DFT results

Compound  System  Method  Remark  Frequency of the soft mode polarized along a [cm^-1]  ω<sub>soft</sub> (E ∥ b) [cm^-1]  Soft-mode frequency along the c axis [cm^-1]  Proportion of the ionic dielectric response along a arising from the soft phonon  b-axis soft-mode contribution normalized to the b-axis ionic dielectric constant  Relative weight of the soft mode in the phonon part of the permittivity (E ∥ c)
rutile TiO2 with 1 Sb for Ti and 1 N for O in 16 formula units  lowest arrangement found, stress-free, space group Cm, the ideal rutile cell's axes a ≤ b  PBEsol  the same calculation in r2SCAN+rVV10 missed its lab check; functionals disagree on whether it's polar; the cell is polar, so this may be a frozen ferroelectric's response; undoped rutile TiO2 comes out much too soft  59  59  58  0.14  0.14  0.40
anatase TiO<sub>2</sub> supercell of 16 formula units with 1 W substituting for Ti and 2 N for O  stress-free Pm cell, most stable ordering found, in the frame of the ideal anatase cell with a ≤ b  LDA  the same calculation in r2SCAN+rVV10 missed its lab check  244  227  341  0.57  0.10  0.48